Computed values

crystal  system  functional  remark  energy relative to the bulk cubic (fluorite, Fm-3m) phase and free H2O at 0 K [meV per cation]
unsupported (100) thin film of fluorite-structured CeO2 (Fm-3m) with 6 cation layers  1 H2O(ads) per side per cell, cell area 29 Å²  PBEsol on r2SCAN+rVV10 geometries  not checked against measurements  230.9